Calculated properties

Q: What does r²SCAN on r²SCAN+rVV10 geometries give for intact adsorbed Hf(NMe2)4 on pristine Si0.5Ge0.5(100) with buckled dimers in a p(2×2) arrangement (θ = 0.82 nm⁻²) (remark: one random arrangement of the alloy; a bond of the surface opens)?
A: The vacuum-level shift upon adsorption (vs. the adsorbate-free surface) is -1.31 eV.

Q: What does r²SCAN on r²SCAN+rVV10 geometries give for the adsorbed product of the step AlCl3 → AlCl2* + Cl* on bare Ge(100), with buckled dimers (p(2×2)) (coverage 0.78 per nm²) (remark: the product may have lower forms)?
A: The vacuum-level shift upon adsorption (vs. the adsorbate-free surface) is 0.88 eV.

Task: estimate the r²SCAN on r²SCAN+rVV10 geometries result for intact adsorbed Br2 on surface-hydroxylated m-HfO2(-111) (2.3 OH_t and 2.3 OH_br per nm²) (θ = 0.76 nm⁻²).
Answer: vacuum-level shift upon adsorption (vs. the adsorbate-free surface) 0.26 eV

Task: estimate the r²SCAN on r²SCAN+rVV10 geometries result for reacted BCl3 (split into BCl2 (on O and Zn) and Cl (on Zn)) on clean (10-10) surface of wurtzite ZnO (θ = 0.75 nm⁻²) (remark: other products may be lower).
Answer: vacuum-level shift upon adsorption (vs. the adsorbate-free surface) 0.12 eV

Q: What does r²SCAN on r²SCAN+rVV10 geometries give for reacted AlCl3 (split into AlCl2 (on Ga and O) and Cl (on Ga)) on bare (010) face of beta-Ga2O3 (θ = 0.73 nm⁻²) (remark: the surface is metastable, as it has a lower form; other products may be lower)?
A: The vacuum-level shift upon adsorption (vs. the adsorbate-free surface) is 0.38 eV.

Q: What does r²SCAN on r²SCAN+rVV10 geometries give for the adsorbed product of the step HfCl4 → HfCl3* + Cl* on α-quartz SiO2(0001) with Si–O–Si bridges closing the surface and no hydroxyls (θ = 0.70 nm⁻²) (remark: the product may have lower forms)?
A: The vacuum-level shift upon adsorption (vs. the adsorbate-free surface) is 0.66 eV.

Task: estimate the r²SCAN on r²SCAN+rVV10 geometries result for the adsorbed product of the step O-H* + Zr(NEtMe)4 → O-Zr(NEtMe)3* + HNEtMe on hydroxylated hexagonal La2O3(0001) (10.0 OH/nm²) (θ = 0.83 nm⁻²) (remark: one of several forms of this termination; the surface is metastable, as it has a lower form; the product may have lower forms).
Answer: vacuum-level shift upon adsorption (vs. the adsorbate-free surface) 0.52 eV

Task: estimate the r²SCAN on r²SCAN+rVV10 geometries result for reacted EtOH (split into C2H5O (on C) and H (on C)) on bare diamond(100), with symmetric dimers (2×1) (coverage 0.99 per nm²) (remark: other products may be lower).
Answer: vacuum-level shift upon adsorption (vs. the adsorbate-free surface) -0.65 eV

Task: estimate the r²SCAN on r²SCAN+rVV10 geometries result for intact adsorbed SF6 on bare β-Si3N4(0001) (coverage 0.67 per nm²) (remark: the surface is metastable, as it has a lower form; at best metastable, as a reacted form is lower).
Answer: vacuum-level shift upon adsorption (vs. the adsorbate-free surface) -0.73 eV

Q: What does r²SCAN on r²SCAN+rVV10 geometries give for intact adsorbed CO on AlN(0001) surface with three F atoms per four surface Al atoms (θ = 1.00 nm⁻²) (remark: the slab has an unscreened polarization field; a bond of the surface opens)?
A: The vacuum-level shift upon adsorption (vs. the adsorbate-free surface) is 0.31 eV.

Task: estimate the r²SCAN on r²SCAN+rVV10 geometries result for the adsorbed product of the step WF6 → WF5* + F* on bare (100) face of MgO (θ = 0.71 nm⁻²) (remark: the product may have lower forms).
Answer: vacuum-level shift upon adsorption (vs. the adsorbate-free surface) 1.55 eV